## calcium magnesium metasilicate diopside, silicon vacancy (V(Si))
r2SCAN with HSE06 band edges results
no. of unpaired electrons for defect charge +2: 0.00
no. of unpaired electrons for defect charge +1: 1
no. of unpaired electrons for defect charge 0: 2
no. of unpaired electrons for defect charge -1: 1
no. of unpaired electrons for defect charge -2: 0.00
no. of unpaired electrons for defect charge -3: 1

## monoclinic BaAg2PdF6 (C2/m), potassium-on-barium substitution (K(Ba))
r2SCAN with HSE06 band edges results
no. of unpaired electrons for defect charge 0: 1
no. of unpaired electrons for defect charge -1: 0.00

## low-temperature monoclinic bismuth phosphate, iron-on-bismuth substitution (Fe(Bi))
r2SCAN with HSE06 band edges results
remark: further charges may be stable
no. of unpaired electrons for defect charge +1: 4
no. of unpaired electrons for defect charge 0: 5
no. of unpaired electrons for defect charge -1: 4
no. of unpaired electrons for defect charge -2: 3

## SrBe3O4 (P-62c), O vacancy, site 2d at 2/3 1/3 0.25
r2SCAN with HSE06 band edges results
remark: further charges may be stable
no. of unpaired electrons for defect charge +2: 0.00
no. of unpaired electrons for defect charge +1: 1
no. of unpaired electrons for defect charge 0: 0.00

## Ba2ZrS4 (I4/mmm), Al on Zr's site
r2SCAN+rVV10 with HSE06 band edges results
remark: The perfect crystal gains by a distortion that a defect or a carrier set off in another calculation, so it is probably unstable at 0 K, and these numbers are for the undistorted form
no. of unpaired electrons for defect charge +1: 2
no. of unpaired electrons for defect charge 0: 1
no. of unpaired electrons for defect charge -1: 0.00

## PbUO4 (Pbcm), F on O's site, site 8e at 0.3 0.09 0.58
r2SCAN with HSE06 band edges results
no. of unpaired electrons for defect charge +1: 0.00
no. of unpaired electrons for defect charge 0: 1

## orthorhombic PtOF2 (Pca21), antisite oxygen on the fluorine sublattice (O(F)), crystallographic site 4a located at 0.16, 0.73, 0.17
r2SCAN+rVV10 with HSE06 band edges results
remark: further charges may be stable
no. of unpaired electrons for defect charge 0: 1
no. of unpaired electrons for defect charge -1: 0.00

## α-potassium bifluoride, sulfur-on-fluorine substitution (S(F))
r2SCAN with HSE06 band edges results
remark: further charges may be stable
no. of unpaired electrons for defect charge +3: 0.00
no. of unpaired electrons for defect charge +2: 1
no. of unpaired electrons for defect charge +1: 0.00
no. of unpaired electrons for defect charge 0: 1
no. of unpaired electrons for defect charge -1: 0.00

## Rb2Li14Pb3O14 (Immm), O vacancy, site 8m at 0.29 0 0.25
r2SCAN with HSE06 band edges results
remark: further charges may be stable
no. of unpaired electrons for defect charge +2: 0.00
no. of unpaired electrons for defect charge +1: 1
no. of unpaired electrons for defect charge 0: 0.00

## orthorhombic Cs2RbInP2 (Ibam), rubidium vacancy (V(Rb))
r2SCAN+rVV10 with HSE06 band edges results
no. of unpaired electrons for defect charge 0: 1
no. of unpaired electrons for defect charge -1: 0.00

## orthorhombic MgB2C2 (Cmce), aluminum-on-carbon substitution (Al(C)), on the 16g position, fractional coordinates 0.12, 0.17, 0.22
r2SCAN with HSE06 band edges results
remark: further charges may be stable
no. of unpaired electrons for defect charge +3: 0.00
no. of unpaired electrons for defect charge +2: 1
no. of unpaired electrons for defect charge +1: 0.00

## RbHSO4 (Pc), Sr on Rb's site, site 2a at 0.25 0.42 0.33
r2SCAN with HSE06 band edges results
remark: further charges may be stable
no. of unpaired electrons for defect charge +1: 0.00
no. of unpaired electrons for defect charge 0: 1

## MgZn2Se3 (Cc), Zn vacancy, site 4a at 0.0 0.25 0.5
r2SCAN with HSE06 band edges results
no. of unpaired electrons for defect charge +2: 0.00
no. of unpaired electrons for defect charge -1: 1
no. of unpaired electrons for defect charge -2: 0.00

## SrAl2S4 (Fddd), interstitial Sr
r2SCAN with HSE06 band edges results
remark: further charges may be stable
no. of unpaired electrons for defect charge +2: 0.00
no. of unpaired electrons for defect charge +1: 1

## monoclinic tungsten trioxide (P21/c), tantalum-on-tungsten substitution (Ta(W)), at (0.03, 0.03, 0.28) on a 4e lattice site
r2SCAN with HSE06 band edges results
no. of unpaired electrons for defect charge +2: 1
no. of unpaired electrons for defect charge +1: 0.00
no. of unpaired electrons for defect charge -1: 0.00

## cubic BaTaF7 (Pa-3), oxygen-on-fluorine substitution (O(F)), crystallographic site 24d, x/a = 0.1, y/b = 0.13, z/c = 0.77
r2SCAN with HSE06 band edges results
no. of unpaired electrons for defect charge +2: 1
no. of unpaired electrons for defect charge +1: 0.00
no. of unpaired electrons for defect charge 0: 1
no. of unpaired electrons for defect charge -1: 0.00

## monoclinic Al2Si2O7 (C2/c), antisite silicon on the aluminum sublattice (Si(Al))
r2SCAN with HSE06 band edges results
no. of unpaired electrons for defect charge +1: 0.00
no. of unpaired electrons for defect charge 0: 1
no. of unpaired electrons for defect charge -1: 0.00
no. of unpaired electrons for defect charge -2: 1
no. of unpaired electrons for defect charge -3: 0.00

## Rb2MoO2F4 (Ama2), F vacancy, site 8c at 0.07 0.38 0.74
r2SCAN with HSE06 band edges results
no. of unpaired electrons for defect charge +1: 0.00
no. of unpaired electrons for defect charge 0: 1

## CdZnS2 (Pna21), Cd vacancy
r2SCAN with HSE06 band edges results
remark: further charges may be stable
no. of unpaired electrons for defect charge +2: 0.00
no. of unpaired electrons for defect charge -1: 1
no. of unpaired electrons for defect charge -2: 0.00

## tetragonal Ba2HfO4 (I4/mmm), niobium-on-hafnium substitution (Nb(Hf))
r2SCAN with HSE06 band edges results
no. of unpaired electrons for defect charge +1: 0.00
no. of unpaired electrons for defect charge 0: 1
no. of unpaired electrons for defect charge -1: 2
no. of unpaired electrons for defect charge -2: 3

## orthorhombic BaNdGaO4 (P212121), magnesium-on-gallium substitution (Mg(Ga))
r2SCAN with HSE06 band edges results
no. of unpaired electrons for defect charge +2: 1
no. of unpaired electrons for defect charge +1: 0.00
no. of unpaired electrons for defect charge 0: 1
no. of unpaired electrons for defect charge -1: 0.00

## orthorhombic CaPdP2O7 (Imma), palladium self-interstitial (Pd(i))
r2SCAN with HSE06 band edges results
remark: further charges may be stable
no. of unpaired electrons for defect charge +1: 1
no. of unpaired electrons for defect charge 0: 2

## orthorhombic ordered Hg0.5Cd0.5Te (Pmn21), cadmium self-interstitial (Cd(i))
r2SCAN+rVV10 with HSE06 band edges results
remark: further charges may be stable
no. of unpaired electrons for defect charge +2: 0.00
no. of unpaired electrons for defect charge +1: 1

## orthorhombic Cu2CdSiSe4 (Pmn21), antisite copper on the silicon sublattice (Cu(Si))
r2SCAN with HSE06 band edges results
remark: further charges may be stable
no. of unpaired electrons for defect charge 0: 1
no. of unpaired electrons for defect charge -1: 2
no. of unpaired electrons for defect charge -2: 1